Computed values

Within rVV10, C16H10HgN4S4 (C2) (remark: doubtful: the cell isn't fully relaxed) is found to have a calculated minimum vertical band gap of 2.113 eV. Within MACE-MPA-0 (machine-learned potential), As2Cs5Cu (R-3m) (remark: without LO-TO splitting) is found to have a highest optical phonon frequency at Γ of 252 1/cm. CoMnNi2Pd2 (P2/m) (uniaxial [010] strain of +0.75%) was studied in HISS (remark: doubtful: the cell isn't fully relaxed), where its calculated band gap equals 0.00 eV. Pb3Pt2Se3Te2 (R-3m) was studied in HSE06, where its calculated band gap equals 0.00 eV.